Computed values

Within PET-MAD-S 1.6 (machine-learned potential), TaZrTi2Si4 (Pmmm) is found to have a formation energy of -0.42 eV/atom.
Br2 Cl1 Cu1 Li2 (P3m1) was studied in PET-OMAD-S (machine-learned potential), where its formation energy equals -1.20 eV/atom.
Ir1 Si1 Ta1 (Pnma) was studied in PBEsol, where its formation energy equals -0.86 eV/atom.
Ga1 In1 N4 Sc2 (P3m1) (P3m1 order with 10% unlike pairs) was studied in PBEsol, where its formation energy equals -1.02 eV/atom.
Ba1 O6 Sr1 Zr2 (P4/mmm) was studied in PBEsol, where its formation energy equals -3.37 eV/atom.
Co2 Ge3 Ni2 Si1 (Pm) was studied in AM05 (remark: doubtful: it includes the strain energy of another functional's geometry), where its formation energy equals -0.41 eV/atom.
Lu1 Mg2 (Fd-3m) was studied in MACE-MPA-0 (machine-learned potential), where its formation energy equals -0.03 eV/atom.
Cl1 Co2 N1 (P-4m2) was studied in revPBE (remark: doubtful: it includes the strain energy of another functional's geometry), where its formation energy equals 0.22 eV/atom.
F8 Hg1 Mg3 (Pmmm) was studied in PBE, where its formation energy equals -2.93 eV/atom.
Within r2SCAN+D3(BJ)-ATM, AlBNSb (P-6m2) (remark: doubtful: it relaxed to a cell whose proportions differ from the given one's by over 8%) is found to have a formation energy of 0.25 eV/atom.
Ca1 O6 Pb2 Sr1 (P4/mmm) was studied in SevenNet-l3i5+D3(BJ) (machine-learned potential), where its formation energy equals -1.63 eV/atom.
Al1 N2 Sc1 (Pmmn) was studied in PW91 (remark: doubtful: it includes the strain energy of another functional's geometry), where its formation energy equals -1.80 eV/atom.
Within PBE, Nb1 O4 Sc1 (P2₁/c) (remark: doubtful: it includes the strain energy of another functional's geometry) is found to have a formation energy of -2.99 eV/atom.
Ga7 In1 S1 Se7 (P3m1) was studied in rSCAN (remark: doubtful: it includes the strain energy of another functional's geometry), where its formation energy equals -0.69 eV/atom.
C6 Pb1 Si5 (P3m1) was studied in PBE+D3(BJ) (remark: doubtful: it includes the strain energy of another functional's geometry), where its formation energy equals 0.15 eV/atom.
In1 Li2 Pd1 (F-43m) was studied in r2SCAN, where its formation energy equals -0.53 eV/atom.
Within PBEsol, LiPdGa2 (Pm-3m) is found to have a formation energy of -0.49 eV/atom.
zinc-blende SiGe was studied in SCAN, where its formation energy equals 0.03 eV/atom.
Within PBE+D3(BJ), B3 Fe1 N4 (P-6m2) (remark: doubtful) is found to have a formation energy of -0.31 eV/atom.
Within PW91, Co1 Ru1 Si4 (P4/mmm) (remark: doubtful: it includes the strain energy of another functional's geometry) is found to have a formation energy of -0.30 eV/atom.
Mg4 S1 Se1 Te2 (P-42m) was studied in PBEsol, where its formation energy equals -1.03 eV/atom.
Within rSCAN, α-cristobalite GeO₂ (P4₁2₁2) (remark: doubtful: it includes the strain energy of another functional's geometry) is found to have a formation energy of -1.73 eV/atom. Experiment gives GeO2 (phase not stated) a formation enthalpy of -538 kJ/mol (298 K).
BAlNP (Pmc21) was studied in RPBE (remark: doubtful: it includes the strain energy of another functional's geometry), where its formation energy equals -0.45 eV/atom.
Within SevenNet-l3i5 (machine-learned potential), δ-MoN (P6₃mc) is found to have a formation energy of -0.43 eV/atom. When MoN (phase not stated) is measured, the formation enthalpy is -70 kJ/mol.
L12 LaSn₃ (Pm-3m) was studied in PET-MAD-S 1.6 (machine-learned potential), where its formation energy equals -0.59 eV/atom. In the lab, it shows a formation enthalpy of -253 kJ/mol (AuCu3 type, 298 K, calorimetry).
Within PBE, Cr4 Li1 O8 Sb1 (Imm2) (remark: doubtful: it includes the strain energy of another functional's geometry) is found to have a formation energy of -1.82 eV/atom.
Al2 Lu1 O6 Y1 (I-42m) was studied in r2SCAN, where its formation energy equals -3.56 eV/atom.
Be2 Cd3 S1 Se5 Zn1 (P3m1) was studied in PET-OMAD-S (machine-learned potential), where its formation energy equals -0.58 eV/atom.
Within PBEsol, GaInO3 (R-3c) is found to have a formation energy of -1.71 eV/atom.
Within LDA, Al4 Co1 Cu2 Rh1 (P4/mmm) (remark: doubtful: it includes the strain energy of another functional's geometry) is found to have a formation energy of -0.53 eV/atom.
Within SevenNet-0+D3(BJ) (machine-learned potential), S5 Te3 W4 (P3m1) is found to have a formation energy of -0.63 eV/atom.
NaBiNb2O6 (P4mm) was studied in MACE-MPA-0 (machine-learned potential), where its formation energy equals -2.18 eV/atom.